Calculated properties

Q: What does rev-vdW-DF2 give for HF adsorbed on Rh(111) with an O precoverage of 11.9 nm⁻² (surface cell area 1.01 nm²) (remark: this method missed its lab check on clean surfaces)?
A: The adsorption energy (negative if bound) is -0.18 eV and the change in adsorption energy from the clean surface (positive if weaker) is 0.01 eV.

Q: What does harmonic transition-state theory on RPBE//rev-vdW-DF2 give for Al(CH₃)₃_ads + WCl₅_ads → Al(CH₃)₃Cl_ads + WCl₄_ads over W(110) (remark: a bond is so stretched that an adsorbate may be little more than its pieces; only an estimate, as no saddle converged)?
A: The log10 of the backward rate constant in s⁻¹ (300 °C, per site at unit coverages) is 3.2.

Q: What does transition-state theory on rev-vdW-DF2//r²SCAN+rVV10 give for the reaction [C2H3O2]* + WF6 → F* + [C2H3O2]WF5 at a full inhibitor layer of acetic acid (bound by AcOH + OH* → C2H3O2* + H2O; 3.4 per nm²), less one molecule per cell, on amorphous SiO2 with 4.1 OH per nm² (1.45 nm² cell, gas at 10 Pa) (remark: not checked against measurements; an unconfirmed saddle; one patch of a glass that a learned potential made; the slab has a lower form; with estimated vibrations)?
A: The log10 of the net rate per site in s⁻¹, ignoring competing reactions (250 °C) is -8.1, the log10 of the net rate per site in s⁻¹, ignoring competing reactions (400 °C) is -6.8 and the log10 of the net rate per site in s⁻¹, ignoring competing reactions (550 °C) is -5.9.

Q: What does scalar-relativistic Hartree-Fock give for the C–Zr pair (neutral atoms, isolated) (unrestricted formalism, lowest electronic state obtained) (remark: unlike r2SCAN's)?
A: The net number of unpaired spins (0.5 Å apart) is 2, the net number of unpaired spins (0.6 Å apart) is 2, the net number of unpaired spins (1.1 Å apart) is 2 and the net number of unpaired spins (1.5 Å apart) is 2.

Task: estimate the HISS result for a Rh substitutional on Hf in baddeleyite-type hafnium oxide (net spin moment: 1 μB for charge 0, 0 μB for charge -1) (remark: the host also self-traps holes; such values missed their lab check).
Answer: emission width at 0 K (hole capture at charge -1) 0.53 eV

Q: What does detailed balance with unit sticking on r²SCAN+rVV10//rev-vdW-DF2 give for SiO adsorbate on the silicon-terminated (112) face of tetragonal-phase WSi₂ (remark: the same calculation in rev-vdW-DF2 missed its lab check on binding energies)?
A: The log10 of the desorption rate constant in s⁻¹ (200 °C) is -12.9, the log10 of the desorption rate constant in s⁻¹ (300 °C) is -7.8 and the log10 of the desorption rate constant in s⁻¹ (400 °C) is -4.3.

Q: What does r²SCAN-D4//ωB97X-D3(BJ) give for the gas-phase dissociative ionization e⁻ + SnCl(NMe2) → Sn(NMe2) + Cl⁺ + 2 e⁻ (remark: not checked against measurements)?
A: The thermochemical threshold energy at 0 K is 17.18 eV.

Q: What does r²SCAN give for a Ga atom (bonded to 4 O; to 5 O without the defect; 2.28 Å from the defect) at an O vacancy (charge +2; the missing O was bonded to 2 Ga and 1 Zn; nearest metals Zn at 1.8 Å, Ga at 2.2 Å, Ga at 2.3 Å, Zn at 2.9 Å and Zn at 3.4 Å) in non-crystalline InGaZnO₄ (remark: not checked against measurements; a learned potential made the glass; without the cell's charged background, about 0.2 eV higher per unit of positive charge; with the core hole its sign may differ)?
A: The initial-state Ga 1s binding-energy shift (relative to its element's mean in the defect-free film) is 0.04 eV and the initial-state Ga 1s binding-energy shift (relative to the same atom without the defect) is -0.09 eV.